{"compound": "bare amorphous HfO2", "system": "etch step SF6(g) → F (on 1 Hf) + SF5 (on 1 Hf and 1 O) (SF6 breaking its S-F bond), 1.19 nm² cell", "method": "rev-vdW-DF2//r2SCAN+rVV10", "remark": "not checked against measurements; one patch of a glass that a learned potential made", "adsorption energy before reaction (negative if bound) [eV]": -0.35, "reaction energy (from the separated reactants to the product) [eV]": -1.70, "energy of the same dissociation (from the separated reactants to its lowest product found, which may be bonded otherwise than in the equation) [eV]": -1.99}
{"compound": "amorphous 1:4:1 indium-gallium-zinc oxide", "system": "O atom (bonded to 3 Ga and 1 Zn at 1.85 to 2.17 Å), quenched, defect-free, sample ID 7", "method": "r2SCAN meta-GGA", "remark": "such values missed their lab check; a learned potential made the glass", "quadrupole coupling C_Q of ¹⁷O [MHz]": -2.39, "field-gradient asymmetry η": 0.47}
{"compound": "P migration (outward) at PtSi(011) (Si termination)", "system": "axis convention b < a < c, θ(P) = 1.3 nm⁻², hop from the preferred site 0–2.37 Å deep to the preferred adsorption site", "method": "RPBE + harmonic transition-state theory on rescaled rev-vdW-DF2 geometries and vibrations", "remark": "not checked against measurements; metastable, as a structure with a displaced host atom lies over 1 eV lower; the saddle leads to a state with a displaced host atom", "log10 of the rate constant in s⁻¹ (200 °C)": 9.9, "log10 of the rate constant in s⁻¹ (300 °C)": 10.4, "log10 of the rate constant in s⁻¹ (400 °C)": 10.8}
{"compound": "the gas-phase protolysis Ti(CH3)Cl3 + (CH3)2NNH2 → Ti(CH3N(CH3)NH)Cl3 + CH4", "method": "transition-state theory with Eckart tunneling on ωB97M-V//ωB97X-D3(BJ)", "remark": "this method missed its lab check on rates", "log10 of the rate constant in cm³ molecule⁻¹ s⁻¹ (100 °C, high-pressure limit)": -21.8, "log10 of the rate constant in cm³ molecule⁻¹ s⁻¹ (200 °C, high-pressure limit)": -20.7, "log10 of the rate constant in cm³ molecule⁻¹ s⁻¹ (300 °C, high-pressure limit)": -19.9, "log10 of the rate constant in cm³ molecule⁻¹ s⁻¹ (400 °C, high-pressure limit)": -19.3}
{"compound": "reaction C2* → 2 C* on Al/Co-terminated CoAl(110) precovered with 14.3 Al per nm²", "system": "slab cell with a surface area of 0.91 nm²", "method": "harmonic transition-state theory on optB88-vdW//rev-vdW-DF2", "remark": "the same calculation in rev-vdW-DF2 missed its lab check on clean surfaces' barriers; an adsorbed state may be short-lived; the barrier may be too high, as the path starts above the reactants' lowest state; the surface itself rearranges", "log10 of the forward rate constant in s⁻¹ (200 °C)": 3.9, "log10 of the forward rate constant in s⁻¹ (300 °C)": 5.4, "log10 of the forward rate constant in s⁻¹ (400 °C)": 6.6}
{"compound": "Bi3SbTe6", "space_group": "R-3m", "system": "interstitial W, an ordered alloy", "method": "DD-RSH-CAM", "distance from the W atom to its nearest neighbour, Te (charge +3) [Å]": 2.81, "distance from the W atom to its nearest neighbour, Sb (charge +2) [Å]": 2.74, "distance from the W atom to its nearest neighbour, Sb (charge +1) [Å]": 2.70, "distance from the W atom to its nearest neighbour, Sb (charge 0) [Å]": 2.67}
{"compound": "corundum (aluminium oxide)", "system": "Rh atom occupying an Al lattice site, charge state +2, total spin 1, approximate point group C1", "method": "DD-PBE0 on HSE06 geometries", "net spin on all the Al atoms [electrons]": 0.01, "net spin on all the O atoms [electrons]": 0.79, "net spin on all the Rh atoms [electrons]": 1.20}
{"compound": "beta-Ga2O3", "space_group": "C2/m", "system": "C on O's site next to Li on Ga's site, charge +1, spin 1/2, on the Ga site with 6 O at a mean 2.00 Å and the O site with 4 Ga at a mean 2.01 Å, about Cs symmetry, nucleus: C with 2 O at 1.39 Å, 1 Ga at 2.01 Å and 1 Li at 2.11 Å, part of the defect and with the most spin", "method": "r2SCAN on HSE06 geometries", "remark": "this charge is never the stable one; in a test radical the isotropic part was over 25% off the all-electron value", "isotropic ¹³C hyperfine coupling a [MHz]": 210, "axial ¹³C hyperfine coupling b (A∥ = a + 2b) [MHz]": 71.9}
{"compound": "carbon-doped oxide (SiCOH) with one CH3 per Si (amorphous Si₂₂C₂₂O₃₃H₆₆ model)", "system": "one NO molecule, at the bottleneck of one simulation cell, centered 1.68 Å from the nearest atom of the unperturbed glass, shortest guest–host contact O···H 2.50 Å", "method": "r2SCAN+rVV10", "remark": "not checked against measurements; the glass is a bond-switching model; the search can miss sites where the gas takes an electron or reacts; what the saddle joins is unconfirmed; one of the path's saddles is unconfirmed, so the barrier may be too low; a lower path may be missing; the top is approximate, as no saddle converged", "barrier to permeation (highest point of the easiest path through the glass, relative to the free gas) [eV]": 0.04, "barrier to diffusion (highest point of the easiest path through the glass, relative to the lowest site) [eV]": 0.35, "zero-point correction to the barrier to permeation [eV]": 0.03}
{"compound": "amorphous In-Ga mixed oxide with a molar In-to-Ga ratio of 1:2", "system": "O atom (neighbours Ga at 1.84 Å (which has 4 O), Ga at 1.90 Å (4 O), Ga at 1.93 Å (4 O); 3.87 Å from the defect) at an O vacancy (charge +2; the missing O was bonded to 2 In and 1 Ga; nearest metals Ga at 2.2 Å, In at 2.5 Å, Ga at 2.5 Å, In at 2.9 Å and In at 3.5 Å)", "method": "HSE06 ΔSCF on r2SCAN geometries", "remark": "not checked against measurements; a learned potential made the glass; without the cell's charged background, about 0.2 eV higher per unit of positive charge", "core-level O 1s binding-energy shift (relative to its element's mean in the defect-free film) [eV]": 0.66}
{"compound": "amorphous 3:2:1 indium-gallium-zinc oxide", "system": "Zn atom (bonded to 5 O at 1.92 to 2.32 Å), quenched, defect-free, sample ID 4", "method": "HSE06 on r2SCAN geometries", "remark": "such values missed their lab check; a learned potential made the glass", "quadrupole coupling C_Q of ⁶⁷Zn [MHz]": -11.8}
{"compound": "a-Ta₃₆Al₂₄C₄₀", "system": "generated by melt quenching", "method": "LDA on PBEsol geometries", "remark": "some light atoms bonded to each other; a learned potential made the glass", "density of states at the Fermi level [states/(eV atom)]": 0.34}
{"compound": "nickel monosilicide (NiSi)", "space_group": "No. 62", "system": "Zr randomly substituted for Si, 3.1 defects per 100 lattice sites, i.e. 6% of the Si sublattice", "method": "DFT (PBEsol)", "remark": "many defects may have changed form on relaxing", "typical distance from Zr to the nearest Zr [Å]": 4.38, "typical distance from Zr to the nearest Si [Å]": 2.76, "typical distance from Zr to the nearest Ni [Å]": 2.48, "typical distance from Si to the nearest Si [Å]": 2.64, "typical distance from Si to the nearest Ni [Å]": 2.27, "typical distance from Ni to the nearest Ni [Å]": 2.60}
{"compound": "a bilayer of HfSSe (S-Hf-Se from the bottom) on HfSSe (Se-Hf-S from the bottom) in AcB CbA stacking", "system": "sites lettered from the bottom, anions in capitals", "method": "optB86b-vdW", "remark": "not checked against measurements", "interlayer shear mode of rigid layers [cm-1]": 9.2, "interlayer breathing mode of rigid layers [cm-1]": 27.8}
{"compound": "aqueous WO₂(OH)-OWO₂OH + H₃PO₄ reaction (W–O cleavage, WO₃ cluster model)", "system": "3 additional explicit water molecules, 1 M etchant, pathway in which the metal first binds the incoming group", "method": "ωB97M-V/SMD//B3LYP-D4", "remark": "this method missed its lab check; includes the metal's uptake of water; the metal may hold too few waters; forms with a further bridge, which can be much lower, were left out", "electronic energy of the intermediate relative to the separated reactants (with the bond whole and a new group other than water on the metal) [kJ/mol]": -138.1, "electronic energy of the second transition state relative to the separated reactants (W-O breaks) [kJ/mol]": -89.7, "electronic energy of the product complex relative to the separated reactants [kJ/mol]": -100.9}
{"compound": "the reaction SiH3N(CH3)2* → N(CH3)2* + SiH3* on Co/Si-terminated CoSi(100) precovered with 1.9 (Cp) per nm²", "system": "1.56 nm² cell", "method": "harmonic transition-state theory on RPBE//rev-vdW-DF2", "remark": "may be too fast, as any rise to the separated fragments isn't counted", "log10 of the reaction probability per collision from the gas (300 °C, if the layer doesn't block it)": -10.9}